Calculated properties

| Formula | Space group | Theory | Conduction-band effective mass [m₀] |
|---|---|---|---|
| ScInO₃ | P3m1 | GGA-PBE | 0.34 |